* gas-phase dissociative electron attachment e⁻ + MoCl3(NCMe)2 → MoCl2(NCMe)2⁻ (rearranged) + Cl, NCMe: acetonitrile: r2SCAN-D4//ωB97X-D3(BJ) (remark: not checked against measurements) thermodynamic threshold energy at 0 K 1.45 eV
* initially bare MgO(100), then modified (O replaced by 2 F: 2.8 per nm²), recoil ejection of F from the surface, kick along the outward normal to the F atom, which has 4 F-Mg bonds to the surface and lies 2.01 Å below the highest atom, 1.41 nm² cell at 0 K, one trajectory after a recoil of 17.41 eV: r2SCAN molecular dynamics restoring force F acting on the recoiling F atom at 37.01 fs 1.57 eV/Å, restoring force F acting on the recoiling F atom at 44.47 fs 1.19 eV/Å, restoring force F acting on the recoiling F atom at 53.44 fs 0.63 eV/Å, restoring force F acting on the recoiling F atom at 61.58 fs 0.44 eV/Å
* reaction Ru(CH2CHCH2)2(cod)* → Ru(CH2CHCH2)(CH2CCH2)(cod)* + H* on Ru(0001) precovered with 7.5 O per nm², 1.59 nm² cell, cod: 1,5-cyclooctadiene: r2SCAN+rVV10//rev-vdW-DF2 (remark: the same calculation in rev-vdW-DF2 missed its lab check on clean surfaces' barriers; any barrier to entering the layer is left out) apparent activation barrier, referenced to the gas-phase reactant -0.89 eV
* monoclinic hafnia (P2$_1$/c), Ta at the Hf position next to Zr at the Hf position, charge 0, spin 1/2, about C1 symmetry, nucleus: O with 1 Ta at 2.15 Å, 1 Zr at 2.18 Å and 2 Hf at 2.21 to 2.27 Å, 2.15 Å from the atom with the most spin: DD-PBE0 on HSE06 geometries ¹⁷O A$_{iso}$ 1.45 MHz, electron–nuclear dipolar coupling constant T for ¹⁷O (A∥ = A$_{iso}$ + 2T) -4.48 MHz, ¹⁷O nuclear quadrupole coupling e²Qq/h -1.19 MHz, Voronoi atomic spin population ρ 0.046 electrons
* MoO$_2$(acac)2* → MoO(acac)2* + O* on the Mo(110) surface carrying 14.3 adsorbed Zn per nm², 1.75 nm² cell, acac: acetylacetonate: optB88-vdW//rev-vdW-DF2 (remark: the same calculation in rev-vdW-DF2 missed its lab check on clean surfaces' barriers) E$_{TS}$ − E$_{IS}$, with the adsorbed reactant as initial state 1.30 eV, apparent activation barrier, referenced to the gas-phase reactant -0.65 eV
* SiO$_2$(101) (α-cristobalite, 4.9 single silanols/nm²), band of the antisymmetric Si-C stretch of CH3 bonded to Si (mixed with the rock of CH3 bonded to Si; skeletal bend at Si bonded to two C, N and O; one mode per cell) at the reacting site after the step O-H* + SiMe3(NEt2) → O-SiMe2(NEt2)* + CH4, 1.6 nm² cell: rev-vdW-DF2 (remark: such values missed their lab check in r2SCAN+rVV10; the product may have lower forms) harmonic vibrational frequency 787 cm^-1
* ZrBr$_4$_ads + H_ads → ZrBr$_3$_ads + HBr_ads on the Al-terminated D023-ZrAl$_3$(110) surface: harmonic transition-state theory on RPBE//rev-vdW-DF2 (remark: the path's real top is probably higher; only an estimate, as no saddle converged) log10 of the site-normalized forward rate constant in s⁻¹ at unit coverages, 200 °C -7.2, log10 of the site-normalized forward rate constant in s⁻¹ at unit coverages, 300 °C -3.3, log10 of the site-normalized forward rate constant in s⁻¹ at unit coverages, 400 °C -0.6, base-10 logarithm of the per-site reverse rate constant in s⁻¹ at 300 °C and unit coverages 12.4
* excess nitrogen atom in a-W$_2$C, in one cell, at the most stable site, with nearby atoms W 2.05, W 2.05, W 2.06, W 2.09, W 2.13 Å away, without zero-point energy: PBEsol on rescaled r2SCAN geometries (remark: not checked against measurements; a learned potential made the glass) solution energy per atom at the energetically most favourable site, relative to N$_2$(g) -1.43 eV
* hydrogenated amorphous SiCN with 21 atomic percent hydrogen (simulated as Si$_{46}$N$_{32}$C$_{26}$H$_{28}$), reaction Si-N + HCl → Si-Cl + H-N of one molecule with one Si-N bond, at one 1.79 Å bond picked for a low product, with the attacked Si bonded to 1 H and 3 N, and the leaving N to 3 Si at angles of 89° and 120° to the bond, at the transition state: r2SCAN+rVV10 (remark: the glass is a bond-switching model; the highest of 2 saddles) net Bader charge of the silicon atom under attack 2.95 e, QTAIM charge of the leaving N atom -2.16 e, Bader charge on the Cl atom of the molecule -0.63 e, net Bader charge on the transferring H 0.43 e
* gaseous MoO(SiCl(OSiH3)2)Cl3: ωB97X-D3(BJ) dipole moment 0.75 D
* amorphous In-Ga-Zn-O (In:Ga:Zn = 5:1:3), O atom (neighbours Zn at 2.08 Å (which has 4 O), In at 2.17 Å (6 O), In at 2.18 Å (6 O), In at 2.29 Å (5 O)), defect-free, quenched sample 5: r2SCAN ΔSCF (remark: not checked against measurements; a learned potential made the glass) O 1s core-level binding energy shift relative to the O average in the defect-free film -0.23 eV
* second transition state in the aqueous cleavage of the Mo-O bond of MoO2(OH)-OMoO2OH (a cluster model of MoO3) by NH2OH (by its O), 3 further explicit waters, etchant at 1 mol/L, a path on which the metal first binds the new group; at this point: Mo-O breaks: B3LYP-D4/C-PCM d(Mo–O) for the bond to the leaving group 3.098 angstrom, modulus of the imaginary frequency ω$_i$ 47 cm^-1
* layered hexagonal (held flat) GaN with Sr on 8.33% of the cation sites and Hf on 8.33% of the cation sites, stress-free, one quasi-random Ga40Sr4Hf4N48 cell: DFT-PBEsol (remark: not checked against measurements) unit-cell dimension a 3.425 angstrom, c 4.727 angstrom
* amorphous Si$_{28}$B$_{24}$N$_{54}$C$_8$H$_{10}$ cell representing SiBCN with 8 at.% H, reaction Si-C + CH3OH → Si-OCH3 + H-C of one molecule with one Si-C bond, at one 1.93 Å bond picked for a low transition state, with the attacked Si bonded to 3 N and 1 C, and the leaving C to 2 B and 2 Si at angles of 95°, 112° and 129° to the bond: r2SCAN on r2SCAN+rVV10 geometries (remark: not checked against measurements; the glass is a bond-switching model; this glass's gap and easiest reactions may be those of defects) encounter complex energy relative to the infinitely separated molecule and glass 0.07 eV
* HfO$_2$:Lu (Pca2₁, 6.25% cation-site substitution, 1.56% of O sites vacant for charge balance), clamped to the polar phase's (001) plane at -2% biaxial strain, in its own lowest orientation, one quasi-random Hf30Lu2O63 cell: r2SCAN+rVV10 (remark: not checked against measurements) smallest pseudocubic lattice constant 4.929 angstrom, intermediate pseudocubic lattice parameter 5.134 angstrom, pseudocubic long-axis length 5.260 angstrom
* Cl-substituted monolayer MoS$_2$ (1.4 Cl per nm² on S sites), recoil ejection of Cl from the surface, kick along the outward normal to the Cl atom, which has 3 Cl-Mo bonds to the surface and is outermost, 1.40 nm² cell at 0 K, one trajectory after a recoil of 3.066 eV: r2SCAN molecular dynamics (remark: the fragment may still share charge with the slab where its flight was stopped) largest force drawing Cl back toward the surface 1.41 eV/Å, outward z-displacement of Cl at max. force 0.48 angstrom, exit angle relative to the surface normal as the chlorine breaks free 10 deg, tangential kinetic energy of the chlorine atom as it breaks free of the surface 0.02 eV, kinetic energy E$_k$ of the slab as the chlorine atom comes free of the surface 0.24 eV, max. displacement in the slab as the Cl gets clear 0.22 angstrom
* glassy Ga$_2$O$_3$, Ga atom (bonded to 4 O; 3.27 Å from the defect) at an O vacancy (charge +2; the missing O was bonded to 3 Ga; nearest metals Ga at 1.6 Å, Ga at 2.5 Å, Ga at 2.7 Å, Ga at 3.2 Å and Ga at 3.3 Å): DFT-r2SCAN (remark: such values missed their lab check; a learned potential made the glass) NQCC C_Q for Ga-71 -14.2 MHz, asymmetry η$_Q$ of the quadrupole coupling tensor 0.36
* α-quartz GeO2 (P3121), interstitial Ag: DFT-HSE06 (remark: a lower state may be missing; a less sure level; less sure for a partly filled d or f shell; the host's gap may be too narrow; this method missed its lab check) trap level E$_t$ − E$_v$ (2+/+) 0.90 eV, trap depth E$_c$ − E$_t$ (2+/+) 4.69 eV
* anatase titania, Co at the Ti position, charge 0, spin 1/2, about C2v symmetry, nucleus: O with 2 Ti at 1.90 to 1.98 Å and 1 Co at 1.91 Å, 1.91 Å from the atom with the most spin, mean of 2 alike: DFT-HSE06 (remark: a lower, rearranged state exists) ¹⁷O A$_{iso}$ 4.01 MHz, electron–nuclear dipolar coupling constant T for ¹⁷O (A∥ = A$_{iso}$ + 2T) 4.24 MHz, ¹⁷O nuclear quadrupole coupling e²Qq/h -5.00 MHz, asymmetry of the EFG tensor 0.26, Voronoi atomic spin population ρ -0.035 electrons, s-orbital spin population in the atom's PAW sphere -0.001 electrons
* wurtzite gallium(III) nitride, Mn at the Ga position next to S at the N position, charge 0, Cs symmetry, local vibrational mode: the 3rd highest of 3, mainly a stretch of Mn-S, in a phonon gap: RPBE at r2SCAN's lattice (remark: its lab check passed, but had no case like this) harmonic frequency 391 cm^-1
* CH$_3$OH(ads) → CH$_3$O(ads) + H(ads) on Ir(111) at a CH$_2$CHCH$_2$ precoverage of 2.9 nm⁻², 1.03 nm² cell: optB88-vdW//rev-vdW-DF2 (remark: the same calculation in rev-vdW-DF2 missed its lab check on clean surfaces' barriers; it binds differently on the clean surface) change in apparent activation energy relative to the clean surface, both measured from the gas phase 0.02 eV
* *HCO → *CH + *O over Rh(100): RPBE//rev-vdW-DF2 (remark: not checked against measurements) reaction energy relative to isolated adsorbed species, without coadsorbate interactions -0.12 eV
* Ti(CH3CH(CH3)O)4 adsorbed on Si-terminated C54-TiSi2(111) precovered with 2.8 CH3CH(CH3)O per nm², 1.82 nm² cell: optB88-vdW//rev-vdW-DF2 (remark: the same calculation in rev-vdW-DF2 missed its lab check on clean surfaces; the surface itself rearranges; the search may have missed a lower arrangement of the layer) ΔE$_{ads}$ (negative for stable adsorption) -1.40 eV
* amorphous Ga-Zn-O with Ga:Zn = 1:1, Ga atom (with a share of the trapped electrons; neighbours O at 1.87, 1.89 and 2.07 Å; nearest metal Ga at 2.54 Å; 4.54 Å from the defect) at interstitial H (charge -1; as a hydroxyl; nearest metals Ga at 2.4 Å, Ga at 2.6 Å, Zn at 2.7 Å, Ga at 2.8 Å and Ga at 2.8 Å): r2SCAN ΔSCF (remark: not checked against measurements; a learned potential made the glass; metals trap two of the electrons; without the cell's charged background, about 0.2 eV higher per unit of positive charge) Ga 2p core-level binding energy shift relative to the Ga average in the defect-free film -0.30 eV